{"compound": "bare (100) face of Si with tilted dimers in p(2×2) periodicity", "system": "one impact of a neutral 25 eV H atom, incident along the normal, on a line that passes 1.79 Å from Si at the top and 0.84 Å from Si 1.4 Å below the top, slab at 0 K", "method": "r2SCAN molecular dynamics", "remark": "the pseudopotentials make the closest collision's repulsion too low; one trajectory, not a mean", "maximum depth d_max of H below the topmost host atom (negative above it) [Å]": 4.63, "minimum projectile–Si separation during the impact [Å]": 0.72, "energy of the most energetic Si recoil in the target [eV]": 2.92}